{"formula": "reaction Rh(acac)(CO)2(g) + 1/2 CH3OH(g) → Rh(s) + Hacac(g) + 1/2 HCHO(g) + 2 CO(g)", "case": "Hacac: acetylacetone (enol), acac: acetylacetonate", "xc": "RPBE//rev-vdW-DF2", "remark": "this method missed its lab check, putting depositions too far uphill", "electronic reaction energy [eV]": 1.69, "reaction free energy with each gas at 1 bar (200 °C) [eV]": 0.12, "reaction free energy with each gas at 1 bar (300 °C) [eV]": -0.17, "reaction free energy with each gas at 1 bar (400 °C) [eV]": -0.45}